{"formula": "Cs3Rb2AgCl6", "sg": "#12", "xc": "r2SCAN + spin-orbit coupling", "r2SCAN gap with the coupling [eV]": 3.70}
{"formula": "Rb2AgLuCl6", "sg": "#225", "xc": "r2SCAN + spin-orbit coupling", "r2SCAN gap with the coupling [eV]": 4.17}